Calculated properties

MgAg3Ga3 [R-3m], (11-20) surface, 8.3 Å film by DFT (r2SCAN) -> mean distance to the nearest neighbour 2.656 Å, distance between the film's outermost nuclei 6.883 Å, shortest distance between two atoms 2.593 Å
intermetallic Ti2Cu3Al (10-10) surface [No. 194], 8.5 Å film by DFT (r2SCAN) -> mean distance to the nearest neighbour 2.514 Å, distance between the film's outermost nuclei 7.152 Å, shortest distance between two atoms 2.346 Å
Zr4AgZn [P4/mmm], (110) surface, 6.9 Å film by DFT (r2SCAN) -> mean distance to the nearest neighbour 2.860 Å, distance between the film's outermost nuclei 5.218 Å, shortest distance between two atoms 2.756 Å
Ag2AsSbSr (100) surface [No. 129], 6.9 Å film by DFT (r2SCAN) -> mean distance to the nearest neighbour 2.817 Å, distance between the film's outermost nuclei 5.105 Å, shortest distance between two atoms 2.575 Å
Au5Al [P-62m], (10-10) surface, 12.9 Å film by DFT (PBEsol) -> mean distance to the nearest neighbour 2.744 Å, distance between the film's outermost nuclei 11.30 Å, shortest distance between two atoms 2.656 Å
intermetallic YNi4ZnSn2 (11-20) surface [No. 166], 8.4 Å film by DFT (r2SCAN) -> mean distance to the nearest neighbour 2.498 Å, distance between the film's outermost nuclei 6.763 Å, shortest distance between two atoms 2.363 Å
Cd2HgS2Se (100) surface [No. 36], 6.3 Å film by hybrid DFT (HSE06) -> mean distance to the nearest neighbour 2.502 Å, distance between the film's outermost nuclei 4.514 Å, shortest distance between two atoms 2.458 Å
Ni4Cu4Zn [I4/mmm], (001) surface, 5.3 Å film by DFT (r2SCAN) -> mean distance to the nearest neighbour 2.444 Å, distance between the film's outermost nuclei 3.857 Å, shortest distance between two atoms 2.411 Å
SbSc6Se5 (010) surface [No. 12], 17.4 Å film by DFT (r2SCAN) -> mean distance to the nearest neighbour 2.694 Å, distance between the film's outermost nuclei 15.86 Å, shortest distance between two atoms 2.580 Å
intermetallic Fe2Co2PtNi (10-10) surface [No. 164], 3.5 Å film by DFT (PBEsol) -> mean distance to the nearest neighbour 2.275 Å, distance between the film's outermost nuclei 2.178 Å, shortest distance between two atoms 2.173 Å
rubidium carbide RbC [No. 62], (010) surface, 11.7 Å film by DFT (PBEsol) -> mean distance to the nearest neighbour 2.145 Å, distance between the film's outermost nuclei 10.42 Å, shortest distance between two atoms 1.265 Å
potassium iridium sulfide KIrS2 [No. 160], (11-20) surface, 9.2 Å film by DFT (r2SCAN) -> mean distance to the nearest neighbour 2.500 Å, distance between the film's outermost nuclei 8.662 Å, shortest distance between two atoms 2.250 Å
calcium cadmium antimonide Ca2CdSb2 [No. 62], (100) surface, 10.7 Å film by hybrid DFT (HSE06) -> mean distance to the nearest neighbour 2.993 Å, distance between the film's outermost nuclei 10.26 Å, shortest distance between two atoms 2.815 Å
Sn2Se3 (tin sesquiselenide) [No. 167], (0001) surface, 9.7 Å film by DFT (r2SCAN) -> mean distance to the nearest neighbour 2.743 Å, distance between the film's outermost nuclei 8.452 Å, shortest distance between two atoms 2.694 Å
Y2CoAl4Ge2, (001) film, about 10 Å thick (on the ordered crystal's own axes), with Sc for the outermost Y by DFT (PBEsol) -> mean distance to the nearest neighbour 2.605 Å, height between the outermost atoms 6.533 Å, distance from a replaced site to the nearest atom of the rest of the film 2.847 Å
intermetallic VW2Cr3 (110) surface [No. 123], 8.4 Å film by DFT (r2SCAN) -> mean distance to the nearest neighbour 2.496 Å, distance between the film's outermost nuclei 6.267 Å, shortest distance between two atoms 2.454 Å
intermetallic Ag5Al, (11-20)-oriented film, about 9 Å thick ({110} on the underlying cubic axes), with Pd for the outermost Ag by DFT (PBEsol) -> mean distance to the nearest neighbour 2.643 Å, height between the outermost atoms 7.188 Å
intermetallic CaAu3Sn3 (010) surface [No. 11], 7.0 Å film by DFT (r2SCAN) -> mean distance to the nearest neighbour 2.774 Å, distance between the film's outermost nuclei 5.732 Å, shortest distance between two atoms 2.712 Å
intermetallic Au3CuIn (001) surface [No. 14], 8.3 Å film by DFT (r2SCAN) -> mean distance to the nearest neighbour 2.654 Å, distance between the film's outermost nuclei 7.154 Å, shortest distance between two atoms 2.594 Å
intermetallic LaPt2Zn2 (100) surface [No. 139], 6.0 Å film by DFT (r2SCAN) -> mean distance to the nearest neighbour 2.653 Å, distance between the film's outermost nuclei 3.984 Å, shortest distance between two atoms 2.541 Å
Co2Pt2NiAl, (110) film, about 8 Å thick, with Ti for the outermost Al by DFT (PBEsol) -> mean distance to the nearest neighbour 2.445 Å, height between the outermost atoms 6.218 Å, distance from a replaced site to the nearest atom of the rest of the film 2.397 Å
intermetallic Sr2PdAg (110) surface [No. 225], 7.9 Å film by DFT (r2SCAN) -> mean distance to the nearest neighbour 3.192 Å, distance between the film's outermost nuclei 5.483 Å, shortest distance between two atoms 3.032 Å
La3CoGa3Ge2 [P-62m], (10-10) surface, 12.4 Å film by DFT (r2SCAN) -> mean distance to the nearest neighbour 2.630 Å, distance between the film's outermost nuclei 11.01 Å, shortest distance between two atoms 2.474 Å
BaPt2In [R-3m], (11-20) surface, 9.3 Å film by DFT (r2SCAN) -> mean distance to the nearest neighbour 2.815 Å, distance between the film's outermost nuclei 7.233 Å, shortest distance between two atoms 2.669 Å